First-principles data

Crystal, Case, Functional, Remark, Desorption energy of the etching product [eV]
"fluorinated alpha-Al2O3(0001), 15.3 F/nm²", "reaction Al(CH3CN)* + 3 F* → Al vacancy + AlF3(CH3CN)(g) at a top Al atom (originally bonded to 3 O and 3 F), surface unit cell of 1.37 nm²", ωB97M-V//r²SCAN+rVV10, not checked against measurements; a state may be metastable, 2.19
a-ZrF4, "reaction ZrCl2* + 2 F* → Zr vacancy + ZrF2Cl2(g) at a top Zr atom (originally bonded to 6 F), surface unit cell of 1.39 nm²", r²SCAN+rVV10, not checked against measurements; a state may be metastable; one site of one small amorphous model, 2.49
α-AlF3(01-12) with one added AlF3 unit, "reaction Al(NMe3)2* + 3 F* → AlF3(NMe3)2(g) at the added Al atom (originally bonded to 5 F), 1.92 nm² cell", RPBE//r²SCAN+rVV10, not checked against measurements; a state may be metastable, 0.41
"amorphous-phase HfO2, θ(F) = 6.7 nm⁻²", "reaction Hf(hfac)4* → Hf vacancy + Hf(hfac)4(g) at a top Hf atom (originally bonded to 5 F and 1 O), surface unit cell of 1.19 nm²", RPBE//r²SCAN+rVV10, "not checked against measurements; a state may be metastable; crowded by its periodic images; one patch of a glass that a learned potential made; the surface is metastable, as it has a lower form", -3.74
NiCl2(10-14) plus one NiCl2 unit, "reaction Ni(acac)2* → Ni(acac)2(g) at the added Ni atom (originally bonded to 4 Cl), surface unit cell of 1.44 nm²", HSE06-D3(BJ)//r²SCAN+rVV10, not checked against measurements; another spin state is close in energy, 1.91
CuCl2 surface with (001) orientation, "reaction Cu(PMe3)2* + 2 Cl* → Cu vacancy + CuCl2(PMe3)2(g) at a top Cu atom (originally bonded to 4 Cl), surface unit cell of 1.67 nm²", r²SCAN+rVV10, not checked against measurements; a lower magnetic state may exist; a state may be metastable; a structure isn't fully relaxed; another spin state is close in energy; includes a change of distant moments; its electronic state is in doubt, 2.26
a-HfF4, "reaction HfI2* + 2 F* → Hf vacancy + HfF2I2(g) at a top Hf atom (originally bonded to 6 F), surface unit cell of 1.39 nm²", RPBE//r²SCAN+rVV10, not checked against measurements; one site of one small amorphous model, 0.08
HfF4 surface with (100) orientation, "reaction Hf(C2H5)2* + 2 F* → Hf vacancy + HfF2(C2H5)2(g) at a top Hf atom (originally bonded to 6 F), surface unit cell of 1.52 nm²", RPBE//r²SCAN+rVV10, not checked against measurements, 0.06
bare monoclinic HfO2(-111), "reaction Hf(CH3COO)4* + 4 H* (on O) → Hf vacancy holding 4 H + Hf(CH3COO)4(g) at a top Hf atom (originally bonded to 6 O), 1.31 nm² cell", HSE06-D3(BJ)//r²SCAN+rVV10, not checked against measurements; a state may be metastable; crowded by its periodic images; the last uptake includes an O atom's return to its site, 5.68
fluorinated w-ZnO(10-10) (11.9 F/nm²), "reaction Zn(CH3CN)* + 2 F* → Zn vacancy + ZnF2(CH3CN)(g) at a top Zn atom (originally bonded to 4 F and 1 O), surface unit cell of 1.34 nm²", rev-vdW-DF2//r²SCAN+rVV10, "not checked against measurements; the surface is metastable, as it has a lower form", 2.45
"fluorinated (111) surface of cubic bixbyite In2O3, 3.4 F atoms/nm²", "reaction In(OCH3)* + 2 F* → In vacancy + InF2(OCH3)(g) at a top In atom (originally bonded to 3 O and 3 F), surface unit cell of 1.78 nm²", ωB97M-V//r²SCAN+rVV10, not checked against measurements, 6.96